Calculated properties

compound	case	theory	remark	portion of the band attributable to the stated motion [%]
low-cristobalite SiO2(101) (single-silanol coverage: 4.9 nm⁻²)	band of the bend of OH bonded to Si (one mode per cell) at the reacting site after the step La-O-H* + Hf(NMe2)4 → La-O-Hf(NMe2)3* + HNMe2 (earlier: LaCp3 binds at O-H and loses Cp as CpH, then H2O replaces the grafted group's Cp with OH, releasing CpH (twice)), 1.6 nm² supercell	r2SCAN+rVV10	other bonds also changed, which the equation doesn't show; the product may have lower forms	67
β-Si3N4(0001) (NH2: 6.0 nm⁻², NH: 6.0 nm⁻²)	band of the antisymmetric deformation of CH3 bonded to N (mixed with the antisymmetric deformation of CH3 bonded to C; scissor of CH2 bonded to C and N; 5 modes per cell) at the reacting site before the step N-Hf(NH2)(NEtMe)2* + NH3 → N-Hf(NH2)2(NEtMe)* + HNEtMe (earlier: Hf(NEtMe)4 binds at N-H and loses NEtMe as HNEtMe, then NH3 replaces the grafted group's NEtMe with NH2, releasing HNEtMe), 1.5 nm² supercell	r2SCAN+rVV10	-	59